Simulation summary

| Compound | Symmetry | Method | Remark | Result |
|---|---|---|---|---|
| In5GaAs2Sb4 | P3m1 | HISS+SOC | - | cell volume per atom 31.3 Å^3/atom |
| tetragonal CuInI4 (copper indium iodide) | I-4, no. 82 | PET-OMat-S+D3(BJ) (machine-learned potential) | without LO-TO splitting | highest Γ-point phonon frequency 172 1/cm |
| monoclinic Mg2Cd4TeSSe4 | C2/m, no. 12 | DFT (r2SCAN) | - | lowest zone-center optical phonon frequency (negative if imaginary) -27.44 1/cm |
| orthorhombic Ba2CuPtGe6 (barium copper platinum germanide) | Amm2, no. 38 | DFT (PBEsol) | - | incompressibility 77 GPa |
| cubic Y-Zr-Zn compound YZrZn4 | F-43m, no. 216 | AM05 | - | ΔH_f -0.29 eV/atom |
| rhombohedral Cs2AuBr (cesium gold bromide) | R3m, no. 160 | PET-MAD-S 1.6 (machine-learned potential) | - | incompressibility 10 GPa |
| PdSnSe4 | C2/m | RPA@r2SCAN | - | ΔH_f -0.36 eV/atom |
| MgInP | P3m1 | N12 | - | ΔH_f -0.12 eV/atom |